1. interstitial O near the Al2O3/Ge(001) interface, 1.5 Å into the Ge from interface 2, the lower (001) face of Ge against Al2O3, bonded to 2 Ge at charge 0, bonded to 1 Al + 2 Ge at charge -2: HISS (remark: one site in one model; shallow levels aren't counted) stable defect charge state q from VBM to CBM of Ge 0.00 e
2. a Ge vacancy near the interface of SiO2 on Ge(001), 7.7 Å into the Ge from interface 1, at a site bonded to 4 Ge: r²SCAN (remark: one site in one model; shallow levels aren't counted) stable defect charge state q from VBM to CBM of Ge -2 e
3. interstitial O near the GeO2/Ge(001) interface, 1.2 Å on the Ge side of interface 1, coordinated by 2 Ge at charge 0 and by 2 Ge at charge -2: HSE06 (remark: one site in one model; shallow levels aren't counted) stable defect charge state q from VBM to CBM of Ge 0.00 e
4. near-interfacial oxygen vacancy in the HfO2/Ge(001) system, 0.4 Å into the amorphous HfO2 from interface 1, the upper (001) face of Ge against HfO2, at a site bonded to 2 Ge + 1 Hf: r²SCAN (remark: one site in one model; shallow levels aren't counted) stable defect charge state q from VBM to CBM of Ge 0.00 e